Simulation summary

Formula & Symmetry & Functional & Mean distance from the Pb site to its first shell of neighbours [Å] \\
\hline
FeMoPPb & Pm, No. 6 & PBE & 2.934 \\